Simulation summary

PBEsol predicts that InGa2P2As (P3m1) has an electron band mass of 0.06 m_e. PBEsol gives L12 ZrIr3 a density of states within about 0.2 eV of the Fermi energy of 0.690 states/eV per atom, a ⟨v_F⟩ of 5.218 10⁵ m/s, a Voigt–Reuss–Hill shear modulus of 166.9 GPa, an E_Hill of 422.2 GPa, a C11 of 446.0 GPa and a C12 of 225.6 GPa.